Calculated properties

HSE06 gives C on O's site next to a vacancy of O in monoclinic ZrO2 [P21/c] (charge +1, spin 1/2, on the O site with 4 Zr at a mean 2.21 Å and the O site with 3 Zr at a mean 2.09 Å, about C1 symmetry, nucleus: Zr with 5 O at 2.05 to 2.18 Å and 1 C at 2.18 Å, 2.18 Å from the atom with the most spin) (remark: this charge is never the stable one; the isotropic part is numerically unsure by about 3 MHz; the isotropic part lacks core polarization) a principal ⁹¹Zr hyperfine value (smallest in size) of -9.92 MHz, a principal ⁹¹Zr hyperfine value (middle in size) of -12.4 MHz and a principal ⁹¹Zr hyperfine value (largest in size) of -25.4 MHz. HSE06 predicts that an Al-on-Hf substitution in ordered Hf0.5Zr0.5O2 [Pc, No. 7] (polar orthorhombic phase, Hf and Zr in alternate (001) planes, charge 0, spin 1/2, about C1 symmetry, nucleus: Zr with 7 O at 2.01 to 2.40 Å, 2.4 Å from the atom with the most spin) (remark: a lower, rearranged state exists; the isotropic part is numerically unsure by about 3 MHz; the isotropic part lacks core polarization) has a principal ⁹¹Zr hyperfine value (smallest in size) of 4.39 MHz, a principal ⁹¹Zr hyperfine value (middle in size) of 5.20 MHz and a principal ⁹¹Zr hyperfine value (largest in size) of 5.57 MHz.